crystal  system  method  remark  gallium 2p core-level binding energy minus its mean value in the film without defects [eV]
amorphous InGaZnO4 of low density (5.24 g/cm³)  Ga atom (neighbours O at 1.82, 1.86 and 1.94 Å; H at 1.62 Å; nearest metal Ga at 2.94 Å; 1.62 Å from the defect) at interstitial H (charge -1; as H on metal; nearest metals Ga at 1.6 Å, Zn at 1.8 Å, Ga at 3.0 Å, Zn at 3.2 Å and Ga at 3.3 Å)  HSE06 ΔSCF on r²SCAN geometries  not checked against measurements; a learned potential made the glass; usually not the lowest form at this charge; without the cell's charged background, about 0.2 eV higher per unit of positive charge  0.00